crystal, symmetry, case, theory, remark, result
Nb5Al, Cmmm, "(010) surface, 13.6 Å film", HSE, doubtful: it includes the strain energy of another functional's geometry, E_surf 2.62 J m-2
Nb2VMo, "F-43m, No. 216", "Zr on the vanadium site, 1 in 8", HSE, -, electronic density of states near the Fermi level (within about 0.4 eV) 0.967 states/eV per atom
Sr2Mg6Sn3, "P-62m, No. 189", -, HSE, -, electronic density of states near the Fermi level (within about 0.4 eV) 0.260 states/eV per atom
TaPt4, "I4/m, No. 87", -, EAM (force field), -, G_H 26.68 GPa; polycrystalline Young's modulus (Hill) 76.85 GPa; second-order elastic constant C11 253.0 GPa; second-order elastic constant C12 196.0 GPa; second-order elastic constant C13 210.4 GPa; second-order elastic constant C33 212.2 GPa
Ca3Pd9B2Sn, "P-3m1, No. 164", "Zr on the Ca site (12-fold site), 1 in 6", mBEEF, -, electronic density of states near the Fermi level (within about 0.4 eV) 0.331 states/eV per atom
GaAlO3, Cm, "Hg substituting for Ga (site 2 of 3), 1 in 9", r²SCAN, -, cell spin magnetic moment 1 Bohr magnetons; largest atomic spin magnetic moment 0.225 Bohr magnetons
La3Cu, "Pnma, No. 62", "Co on the Cu site, 12.5% Co", r²SCAN, -, cell parameter a 7.161 Å; unit-cell edge length b 10.37 Å; c lattice constant 6.739 Å; mean distance between the dopant and its 6 nearest neighbours 2.839 Å; volumetric strain based on volume per atom -0.679 %
Sr4Ga3Ge, Pmm2, "neutral Ga vacancy (site 2 of 3), 32-atom cell, from the pure elements", SevenNet-l3i5 (machine-learned potential), -, ΔE_f 0.92 eV
MnNi3Se6, R-3, -, GGA-PBEsol, -, volume 16.7 Å³ per atom
NbZnGa, P4/nmm, -, PBEsol+DMFT, -, maximum dynamically screened moment of a d shell in the paramagnetic state 0.042 Bohr magnetons; largest equal-time local magnetic moment of any d shell 1.750 Bohr magnetons; mass enhancement m*/m 1.107
WMo3P6SbAs, "Cm, No. 8", -, LDA, doubtful: it includes the strain energy of another functional's geometry, alloy formation enthalpy from the Cm parent compounds WMo3P6As2 and WMo3P6Sb2 2.411 meV atom⁻¹
(100) SrFe2NAs surface, "Cmcm, No. 63", 7.7 Å film, r²SCAN, doubtful, work function 3.49 eV